With HSE06, we obtain for a film, in (001) orientation, of Ti<sub>4</sub>CSb<sub>2</sub> (around 14 Å in thickness, indices relative to the ordered structure's axes, outermost Ti exchanged for Hf) a calculated E<sub>g</sub> of 0.0 eV.
With WC, we obtain for Ba substituting for Sr in tetragonal SrTiO3 (space group I4/mcm) (1 in 8) (remark: doubtful: it includes the strain energy of another functional's geometry) a substitution energy E<sub>sub</sub> of 0.3 eV.